formula, space group, case, theory, remark, result
Ba3Mn1.5V0.5O8, R-3m, random alloy, hybrid DFT (HSE06), -, calculated energy gap 3.5 eV
GaN, -, "B migration by the vacancy mechanism, wurtzite, on Ga's site, paired with a vacancy of Ga, charge -3", RPA+ on HSE06's orbitals, this method missed its lab check, migration energy for three-dimensional diffusion 2.19 eV
Sr(OH)2, Pnma, "Na on Sr's site, in the growth that favours it most", r2SCAN with HSE06 band edges, further charges may be stable, defect formation energy with E_F halfway between the VBM and CBM 0.35 eV
Sr6HfO8, Fm-3m, "Hf and Sr on each other's sites, charge: 0", DFT (r2SCAN), -, formation energy of a close antisite pair 2.45 eV
AlLa₃O₆, No. 36, "(130) face, top layer O, then La, from the bulk band edges", hybrid DFT (HSE06), -, E_vac − E_CBM -0.3 eV
BeCN₂, No. 119, Liᵢ, r2SCAN with HSE06 band edges, further charges may be stable, (+1/0) donor level above the valence band 3.09 eV; (+1/0) donor level below the conduction band 1.92 eV
RuC₄O₄, No. 72, "v(O), Wyckoff position 8j (0.09, 0.4, 0), chemical potential limit giving the lowest defect formation energy", r2SCAN+rVV10 with HSE06 band edges, -, defect formation energy with E_F halfway between the VBM and CBM 2.48 eV
ZrCuSiAs-type ZnLaAsO, -, "O(As), in the growth limit that most favours this defect", r2SCAN with HSE06 band edges, -, defect formation energy with E_F halfway between the VBM and CBM 1.67 eV
InAlSe3, Cmc21, -, r2SCAN+rVV10, -, layer thickness between outermost atomic planes 7.56 Å; interlayer d-spacing of the bulk 10.16 Å; distance of closest approach between atoms of different layers 3.91 Å
SnTe, No. 62, Li(Sn), DD-RSH-CAM, -, (0/-1) acceptor level above the valence band 0.00 eV; (0/-1) acceptor level below the conduction band 0.35 eV
BaSeO₃, No. 11, "(111̄) face, top layer O, then SeO", DFT (r2SCAN), -, vertical relaxation of surface oxygen (negative towards the centre of the slab) -0.08 Å
Ra2In2O5, Ima2, "Dy on In's site, site 4a at 0 0 0.5", r2SCAN with HSE06 band edges, "Its formation energy is below zero at every Fermi level, so either the crystal takes up this defect in bulk, or a competing phase that would limit it isn't listed", non-4f unpaired-electron count for net charge +1 1; non-4f unpaired-electron count for net charge 0 0.00
Rb2Sb2Se3S, P1, "Se vacancy, site 1a at 0.93 0.46 0.93", hybrid DFT (HSE06), further charges may be stable, (+2/+1) double donor level above the valence band 0.67 eV; (+2/+1) double donor level below the conduction band 1.47 eV; (+1/0) donor level above the valence band 0.90 eV; (+1/0) donor level below the conduction band 1.25 eV
K2AgAs3Se6, P21/c, Ho on Ag's site, r2SCAN+rVV10 with HSE06 band edges, further charges may be stable, full width at half maximum of the emission band at 300 K for electron capture at charge +2 0.41 eV
monoclinic ZrO₂, No. 14, Fᵢ-Y(Zr), hybrid DFT (HSE06), Y_Zr–F_i can rearrange into a lower defect; shallow levels aren't counted, most negative thermodynamically stable charge state -2 e
B3 ZnO, -, "(110) face, top layer ZnO, then ZnO", DFT (r2SCAN), -, vertical relaxation of surface zinc (negative towards the centre of the slab) -0.23 Å; vertical relaxation of surface oxygen (negative towards the centre of the slab) 0.00 Å
vysotskite (PdS), -, "Se(S), in the growth limit that most favours this defect", r2SCAN with HSE06 band edges, -, energy of formation for net charge 0 with the electron chemical potential at the VBM 0.11 eV
Fe3O4, Imma, "(011) surface, ending in half a plane of Fe over Fe and 4 O", DFT (r2SCAN), -, mean in-plane tensile surface stress -3.3 N/m
beta-YF₃, -, "Yᵢ, in the growth limit that most favours this defect", r2SCAN with HSE06 band edges, -, defect formation energy with E_F halfway between the VBM and CBM -0.98 eV
SnCa₆O₈, No. 225, "Ca(Sn), in the growth limit that most favours this defect", r2SCAN with HSE06 band edges, further charges may be stable, defect formation energy with E_F halfway between the VBM and CBM 1.86 eV
In₃Se₄, No. 166, -, r2SCAN+rVV10, -, layer thickness between outermost atomic planes 9.75 Å; relaxation strain of the exfoliated layer -0.2 %; interlayer d-spacing of the bulk 12.75 Å; distance of closest approach between atoms of different layers 3.80 Å
HgP₂, No. 160, "(0001) face, top layer Hg, then P, from the bulk band edges", r2SCAN+rVV10, -, valence band maximum below the vacuum level 5.0 eV
ZrCuSn2, P4/nmm, "(101) surface, ending in Sn over CuSn", DFT (r2SCAN), -, vertical relaxation of surface tin (negative towards the centre of the slab) -0.19 Å
Al₁₆Rh₇Zr₆, No. 225, "neutral v(Al), Wyckoff position 32f (0.34, 0.34, 0.34), in the Al-rich limit", DFT (r2SCAN), -, unrelaxed defect formation energy 2.73 eV